Computed values

At the BEEF-vdW level, Au2 Cu1 Ge1 Sr1 (space group Imm2, orthorhombic) shows a density of states N(E) averaged over approximately EF ± 0.2 eV of 0.414 states/eV per atom.

According to DFT-LDA, Co2 In3 Ti3 (space group P-62m, hexagonal) has a density of states N(E) averaged over approximately EF ± 0.2 eV of 0.594 states/eV per atom.

According to WC, Si1 V1 (space group P2_13, cubic) (in the CrSi lattice) has a density of states N(E) averaged over approximately EF ± 0.2 eV of 0.448 states/eV per atom.

According to HSE, Mo6 O1 Sn2 (space group Fm-3m, cubic) has a density of states N(E) averaged over approximately EF ± 0.2 eV of 0.729 states/eV per atom.

According to r²SCAN, CuAl7 (space group Fm-3m) has a density of states N(E) averaged over approximately EF ± 0.2 eV of 0.285 states/eV per atom.

At the r²SCAN+SOC level, C4 Ta3 Ti1 (space group Pmmm, orthorhombic) shows a density of states N(E) averaged over approximately EF ± 0.2 eV of 0.324 states/eV per atom.

At the HSE level, Al5 Ni4 Ti1 (space group P4/mmm, tetragonal) (in the CoNi4Al5 lattice) shows a density of states N(E) averaged over approximately EF ± 0.2 eV of 0.313 states/eV per atom.

At the HSE level, Ge2 La1 Ru1 (space group R-3m, rhombohedral) (in the LaNiGe2 lattice) shows a density of states N(E) averaged over approximately EF ± 0.2 eV of 0.426 states/eV per atom and an average Fermi velocity of 5.630 10⁵ m/s.

At the r²SCAN+rVV10 level, Cd1 Cu2 Pb1 Se2 Te2 (space group Fmm2, orthorhombic) (pressure: 2 GPa) shows a density of states N(E) averaged over approximately EF ± 0.2 eV of 0.197 states/eV per atom.

According to GGA-PBEsol, Ge1 Sb4 Si1 Zn2 (space group I-42m, tetragonal) has a density of states N(E) averaged over approximately EF ± 0.2 eV of 0.101 states/eV per atom, a polycrystalline shear modulus in the Voigt-Reuss-Hill approximation of 27.33 GPa, a Young's modulus (Voigt–Reuss–Hill average) of 70.25 GPa, an elastic stiffness constant C11 of 80.62 GPa, an elastic stiffness constant C12 of 41.15 GPa and an elastic stiffness constant C13 of 41.67 GPa.

According to GGA-PBEsol, C1 Nb2 (space group P-3m1, trigonal) ((10-10)-plane biaxial strain: +0.8%) has a density of states N(E) averaged over approximately EF ± 0.2 eV of 0.424 states/eV per atom, an average Fermi velocity of 3.656 10⁵ m/s, a strain energy Es of 0.792 meV/atom and a mean in-plane normal stress in the tension-positive convention of 2.175 GPa.

At the r²SCAN level, Al4 As1 O3 (space group I4/mmm, tetragonal) shows a density of states N(E) averaged over approximately EF ± 0.2 eV of 0.313 states/eV per atom.

At the SCAN level, Al5 W1 (space group R32, rhombohedral) ([1-100] axis strained by +3.6%, remaining dimensions unchanged) shows a density of states N(E) averaged over approximately EF ± 0.2 eV of 0.247 states/eV per atom.

According to HSE, Ca1 Cu2 Ge2 Sc1 (space group P-3m1, trigonal) has a density of states N(E) averaged over approximately EF ± 0.2 eV of 0.333 states/eV per atom, a polycrystalline shear modulus in the Voigt-Reuss-Hill approximation of 48.40 GPa, a Young's modulus (Voigt–Reuss–Hill average) of 119.1 GPa, an elastic stiffness constant C11 of 182.5 GPa, an elastic stiffness constant C12 of 42.36 GPa and an elastic stiffness constant C13 of 39.93 GPa.

According to DFT-LDA, Fe3 Ir1 Sc2 (space group R-3m, rhombohedral) has a density of states N(E) averaged over approximately EF ± 0.2 eV of 0.970 states/eV per atom, a spin polarisation near the Fermi level of -7.96 % and a max. atomic spin moment ms of 1.649 μ_B.

At the AM05 level, BaScHg2Al2 (space group P-3m1) shows a density of states N(E) averaged over approximately EF ± 0.2 eV of 0.534 states/eV per atom.

According to SCAN, Ge1 Ni1 Pt1 (space group F-43m, cubic) has a density of states N(E) averaged over approximately EF ± 0.2 eV of 0.528 states/eV per atom and an average Fermi velocity of 5.292 10⁵ m/s.

According to HSE, Cu5 Pt1 (space group P4/mmm, tetragonal) has a density of states N(E) averaged over approximately EF ± 0.2 eV of 0.260 states/eV per atom.

According to r²SCAN, Ba2Cu2In (space group Immm) (on the lattice of Ba2Ag2In) has a density of states N(E) averaged over approximately EF ± 0.2 eV of 0.714 states/eV per atom, an orientationally averaged unscreened plasma frequency of 3.520 eV and a ρ0λ averaged over transport directions of 18.63 10⁻¹⁶ Ω m².

At the GGA-PBEsol level, Ir5 Ni1 (space group P4/mmm, tetragonal) (under biaxial strain of +2% in the (110) plane, other dimensions fixed) shows a density of states N(E) averaged over approximately EF ± 0.2 eV of 1.155 states/eV per atom, a strain energy Es of 25.30 meV/atom and a mean in-plane normal stress in the tension-positive convention of 14.24 GPa.

According to r²SCAN+SOC, Cd3 Mg1 Pd2 (space group P6/mmm, hexagonal) (in the MgPd2Zn3 lattice) has a density of states N(E) averaged over approximately EF ± 0.2 eV of 0.315 states/eV per atom.

According to rev-vdW-DF2, Ga2 In1 Pd4 Sc1 (space group P4/mmm, tetragonal) has a density of states N(E) averaged over approximately EF ± 0.2 eV of 0.460 states/eV per atom.

According to r²SCAN, Bi2 Ir1 Li1 O6 (space group R3, rhombohedral) ((11-20)-plane biaxial strain: -1.2%) has a density of states N(E) averaged over approximately EF ± 0.2 eV of 0.422 states/eV per atom, a strain energy Es of 1.492 meV/atom and a mean in-plane normal stress in the tension-positive convention of -1.517 GPa.

According to DFT-LDA, Ba1 Cd1 Pt4 (space group F-43m, cubic) has a density of states N(E) averaged over approximately EF ± 0.2 eV of 0.707 states/eV per atom.